Cu_6 cluster on α-cristobalite SiO2(101) functionalized with Cl at 4.9 per nm², no chemical reaction with the support / DFT (PBEsol) (remark: the same calculation in r2SCAN+rVV10 missed its lab check; the flat form isn't level) / energy of the heaped or upright form less the flat-lying form: -0.72 eV
a-Si3N4 with 4.3 NH2/nm² and 4.3 NH/nm², reaction benzaldehyde → C7H6O* (in which the surface's Si-N bond parts), surface cell area 1.16 nm² / r²SCAN+rVV10 (remark: one patch of a glass that a learned potential made; the slab has a lower form) / dTS(O–Si) of the bond formed in the reaction: 2.38 Å / dTS(C–N) of the bond formed in the reaction: 1.65 Å / Si–N separation at the saddle point for the bond that breaks: 1.84 Å / TS imaginary frequency (lower bound): 171 cm^-1 / zero-point energy correction to the transition-state energy relative to the separated reactants: 0.08 eV